Simulation summary

Task: estimate the r²SCAN+SOC result for tetragonal ZnRh$_2$Pt (I4/mmm, no. 139).
Answer: ΔE$_f$ -0.2 eV per atom

Task: estimate the DFT (LDA) result for tetragonal ordered Zr$_{0.5}$Ti$_{1.5}$Ge (I4mm, no. 107).
Answer: cell volume per atom 16 Å³/atom

Q: What does DFT (r2SCAN) give for HfNb2 (Cmcm) (on the lattice of TiNb2)?
A: The mean nearest-neighbour (NN) spacing is 2.665 Å and the mean distance d$_{avg}$ of the 14 nearest atoms from the Hf site is 3.050 Å.

Q: What does AM05 give for orthorhombic tridymite (SiO$_2$) (C222$_1$, no. 20) (under biaxial strain of -1% in the (100) plane)?
A: The calculated E$_{gap}$ is 5.9 eV.
Experimentally, unstrained SiO2 (amorphous, fused silica) has a band gap of 8.9 eV.

Q: What does DFT-PBEsol give for ZrPtRuZn (F-43m)?
A: The density of states N(E) averaged over approximately E$_F$ ± 0.2 eV is 0.150 states/eV per atom, the mean carrier speed at the Fermi energy is 4.972 10⁵ m/s, the G$_H$ is 69.13 GPa, the Hill-averaged Young's modulus is 186.1 GPa, the elastic tensor component C$_{11}$ is 259.9 GPa and the elastic tensor component C$_{12}$ is 173.0 GPa.

Task: estimate the SOGGA11 result for monoclinic SrPdO$_3$ (C2/m, no. 12) (under biaxial strain of -1% in the (010) plane).
Answer: direction-averaged optical dielectric constant 5.302 and orientationally averaged refractive index in the long-wavelength limit 2.303

Q: What does B3PW91 give for tetragonal CaF$_2$ (P4$_2$/mnm, no. 136) (remark: doubtful: it includes the strain energy of another functional's geometry)?
A: The E − E$_{fluorite}$ is 41.34 meV atom⁻¹.

Task: estimate the hybrid DFT (HSE06) result for tetragonal Ag$_2$CdSiO$_4$ (I-42m, no. 121) (remark: doubtful).
Answer: hole effective mass m$_h$* harmonically averaged over directions 1.649 m₀

Q: What does DFT-PBEsol give for tetragonal Cs$_2$PtF$_4$Cl$_2$ (I4/mmm, no. 139) (+1% uniaxial strain parallel to [001])?
A: The cell volume per atom is 23 Å³/atom.

Q: What does hybrid DFT (HSE06) give for cubic HfMnRuRh (F-43m, no. 216)?
A: The bulk modulus K is 188 GPa.

Task: estimate the DFT (r2SCAN) result for monoclinic BiGaO$_3$ (Cm, no. 8) (under biaxial strain of +2% in the (001) plane).
Answer: calculated E$_{gap}$ 2.8 eV

Task: estimate the AM05 result for orthorhombic BeZn$_3$S$_2$Se$_2$ (Cmm2, no. 35) (under biaxial strain of +1% in the (001) plane).
Answer: calculated E$_{gap}$ 2.1 eV

Task: estimate the DFT-PBEsol result for monoclinic Pd$_2$InF$_8$ (C2/m, no. 12).
Answer: cell volume per atom 14 Å³/atom

Q: What does SevenNet-0 (machine-learned potential) give for CrMo2Rh6Pt3 (C2/m)?
A: The Debye temperature Θ$_D$ from the average sound velocity is 297.6 K.

Task: estimate the revTPSS result for Ba2CN2F2 (P-3m1).
Answer: calculated minimum direct energy gap 4.019 eV

Task: estimate the PET-OMAD-S (machine-learned potential) result for tetragonal ordered Sn$_{0.125}$Ge$_{0.125}$Si$_{0.75}$ (P-42m, no. 111) (under biaxial strain of -2.4% in the (001) plane).
Answer: strain energy 9.886 meV atom⁻¹ and average in-plane stress (tensile positive) -3.113 GPa

Q: What does optB86b-vdW give for Mg2ZnS2Se (Cmc21)?
A: The electron effective mass is 0.21 m₀.

Q: What does rev-vdW-DF2 give for trigonal HfWSSe$_3$ (P3m1, no. 156)?
A: The density of states N(E) averaged over approximately E$_F$ ± 0.2 eV is 0.204 states/eV per atom.

Q: What does TPSS give for LaTi2Al4 (I4/mmm)?
A: The density of states N(E) averaged over approximately E$_F$ ± 0.2 eV is 1.079 states/eV per atom.

Q: What does DFT-PBEsol give for MgZn7S4Se4 (P3m1)?
A: The electron effective mass is 0.14 m₀.

Task: estimate the hybrid DFT (HSE06) result for full-Heusler LuPd$_2$Sn (shear strain of +0.75% between the [001] and [110] directions) (remark: without LO-TO splitting).
Answer: highest optical phonon frequency at Γ 136 cm-1

Q: What does DFT (r2SCAN) give for rhombohedral InTi$_2$C (R3m, no. 160) (in the MgTi$_2$C lattice)?
A: The mean nearest-neighbour (NN) spacing is 2.360 Å and the mean distance d$_{avg}$ of the 12 nearest atoms from the In site is 3.121 Å.

Task: estimate the DD-RSH-CAM result for trigonal CaMg$_2$P$_2$O$_8$ (P-3, no. 147).
Answer: calculated minimum direct energy gap 9.811 eV

Q: What does MACE-MPA-0 (machine-learned potential) give for Pt5Ag (P4/mmm) (remark: without LO-TO splitting)?
A: The highest optical phonon frequency at Γ is 169 cm-1.